Simulation summary

| compound | case | functional | remark | isotropic component of the ⁹¹Zr hyperfine tensor [MHz] |
|---|---|---|---|---|
| monoclinic zirconia | ruthenium atom occupying a zirconium lattice site (Ru_Zr), charge 0, spin 1, about C1 symmetry, nucleus: Zr with 7 O at 2.06 to 2.30 Å, 3.34 Å from the atom with the most spin | HSE06 hybrid DFT | hardly checked against measurements for such a metal; the isotropic part is numerically unsure by about 3 MHz; the isotropic part lacks core polarization | -7.36 |